Calculated properties

| Crystal | Case | Theory | Remark | Average E_seg per solute atom with respect to the preferred site in bulk Ir, negative if bound [eV] |
|---|---|---|---|---|
| asymmetric Σ75 grain boundary (3 -4 0)/(2 -11 10) (52.2°) of Ir (fcc) with F at the interface | lowest arrangement found, 3.61 solute atoms per nm² | RPBE | not checked against measurements; the solute changed the boundary's structure | -2.63 |